Calculated properties

formula	symmetry	system	method	remark	result
LaOH	F4̄3m	-	DFT (LDA)	-	calculated band-gap energy 3.3 eV
Cd₂BeS₂Se	Imm2	-	hybrid DFT (HSE06)	-	calculated minimum direct band gap 2.258 eV
AlPd₂Y	P6₃/mmc	12 GPa	HSE12	-	lowest zone-centre optic mode frequency (negative when imaginary) 85.33 1/cm
AlErO₃	R3̄c	-	DFT (r2SCAN)	-	harmonic mean of the directional hole effective masses 0.947 m_0; maximum spin magnetic moment on a single atom 2.954 Bohr magnetons
CoTa₂	I4/mcm	(001) biaxial strain, ε = -3%	BEEF-vdW	without LO-TO splitting	highest optical phonon frequency at Γ 314 1/cm
ordered CdGe₀.₅Si₀.₅N₂	I4̄	at the lattice parameters of Zn₂GeSiN₄	DFT-PBEsol	-	calculated minimum direct band gap 2.276 eV
Sr₂CsO₆I	R3̄	-	MN15	-	calculated minimum direct band gap 6.364 eV
CuNiTe	F4̄3m	-	vdW-DF3-opt1	-	average DOS within approximately ±0.2 eV of the Fermi level 0.522 states/eV per atom; mean Fermi velocity ⟨v_F⟩ 5.888 10⁵ m/s
BiVBaO₆	P312	-	GW (G₀W₀@r²SCAN)	-	calculated band-gap energy 2.2 eV
AlB₃P₂Sb₂	Cmm2	-	PET-MAD-S 1.6 (machine-learned potential)	-	volume per atom 17 Å^3/atom
RuIrCaGe₂	I4̄m2	-	DFT (LDA)	-	calculated band-gap energy 0.0 eV
ordered MoSe₁.₇₅S₀.₂₅	Cm	at the lattice parameters of Zr₄Se₇S	r²SCAN+rVV10	-	average DOS within approximately ±0.4 eV of the Fermi level 0.686 states/eV per atom; electron spin polarization in an energy window around E_F 0.09 %; maximum spin magnetic moment on a single atom 1.115 Bohr magnetons
SeOCl₂	P2₁/m	-	DFT (LDA)	doubtful: it relaxed to a cell whose proportions differ from the given one's by over 8%	volume per atom 21 Å^3/atom
Ca2CuPtN	P4/mmm	-	DFT (r2SCAN)	-	enthalpy of formation -0.7 eV/atom
AlSe	Fm3̄m	-	DFT (r2SCAN)	doubtful: it includes the strain energy of another functional's geometry	total energy with respect to the R3m structure 403.5 meV atom⁻¹
MgTi₃C	Pm3̄m	at the lattice parameters of Ti₃AlC	optB88-vdW	-	calculated band-gap energy 0.0 eV